According to PBE, HgPb in R-3m (on the lattice of HgIn) has an electronic density of states near the Fermi level (within about 0.2 eV) of 0.443 states/eV per atom and a mean Fermi velocity ⟨vF⟩ of 13.06 10⁵ m/s. According to LAK, Ti4NbN5 in R-3m (+3% uniaxial strain along [0001]) has an electronic density of states near the Fermi level (within about 0.2 eV) of 0.391 states/eV per atom.